* hexagonal lanthanum(III) oxide (space group P-3m1), Cr on the La site, charge 0, spin 3/2, about Cs symmetry, nucleus: La with 7 O at 2.34 to 2.74 Å, 3.38 Å from the atom with the most spin, mean of 3 alike: DFT-HSE06 (remark: hardly checked against measurements for such a metal; the isotropic part lacks core polarization) ¹³⁹La Fermi contact hyperfine coupling 10.0 MHz, b(¹³⁹La) (A∥ = a_iso + 2b) 0.62 MHz